Computed values

Task: estimate the DFT-PBEsol result for C at the coincidence interface of Cu(111) with C-terminated 3C-SiC(-1-1-1) (A = 0.72 nm² per solute, coincidence lattice of 13:9 surface meshes, azimuthal rotation 13.9°, SiC strained by -1.4% and -1.4%) (remark: the same calculation in r2SCAN missed its lab check; an idealized interface, with no sites tried inside the SiC).
Answer: ΔW_sep per solute atom (Rice-Wang), solute on the Cu fracture surface, negative for embrittlement -0.08 eV

Q: What does DFT-PBEsol give for calcium at the Σ7 (321)[1̄11] symmetric tilt grain boundary in body-centered cubic molybdenum (area per solute atom of 0.93 nm²) (remark: only its sign in r2SCAN was checked against measurements)?
A: The Rice-Wang change in work of separation per solute atom, solute at its most stable site on either fracture surface (negative if embrittling) is -2.71 eV.

Task: estimate the DFT-PBEsol result for Hf at the coincidence interface of Mo(001) with TiN(001) (one solute atom per 0.79 nm², matched at 8:9 surface cells, rotated by 45°, TiN strained by -0.7% and -0.7%) (remark: the same calculation in r2SCAN missed its lab check; an idealized interface, with no sites tried inside the TiN).
Answer: ΔW_sep per solute atom (Rice-Wang), solute on the TiN fracture surface, negative for embrittlement 4.67 eV

Task: estimate the RPBE result for Ti substituting for Si at the Σ5 (210)[001] symmetric tilt grain boundary in fluorite NiSi2 (one solute atom per 1.30 nm²) (remark: not checked against measurements; the fracture surfaces are metastable; the cut leaves faces that lie above the crystal's plain ones).
Answer: effect of solute on work of separation, per solute atom, Rice-Wang (positive = cohesion-enhancing, negative = embrittling), without solute rearrangement to other surface sites 1.21 eV